First-principles data

cubic MgO in Fm-3m, N incorporated on the O sublattice complexed with Na incorporated on the Mg sublattice (NO–NaMg), charge 0, spin 1, about C2v symmetry by PBEsol on HSE06 geometries => N↑ − N↓ summed over all Mg atoms 0.06 electrons, N↑ − N↓ summed over all N atoms 1.36 electrons, N↑ − N↓ summed over all Na atoms 0.02 electrons, N↑ − N↓ summed over all O atoms 0.56 electrons